## monoclinic Nb6C5
DFT-PBEsol results
density: 7.80 g/cm³
energy above competing phases: -67 meV/atom
states at Fermi level: 0.36 per eV per atom

## Hf3ZrN4 (P63/mmc)
SCAN results
formation energy: -1.90 eV/atom

## CoCd3In8Sn4As16(101) slab (I-4m2)
r²SCAN+rVV10 results
surface energy: 0.80 J/m2

## HfSe2S (P21/m), scheme: MBD-FI, parts: layers
HSE06+MBD-FI (on r²SCAN+rVV10's structures) results
exfoliation energy in HSE06+MBD-FI: 17.9 meV/Å²

## Zn2AlO2N (Cc), (33-1) surface
DFT (r2SCAN) results
surface energy: 1.69 J/m2

## Zr3GeN2 (P63/mmc), phosphorus in an interstitial position
DFT (r2SCAN) results
remark: with the framework broken
binding energy of one added P atom: -0.80 eV

## AgCuCdSiS4 (I-4)
r²SCAN+rVV10 results
calculated least direct gap: 1.28 eV

## YMgAl(11-21) slab (P-62m)
DFT (r2SCAN) results
surface energy: 1.19 J/m2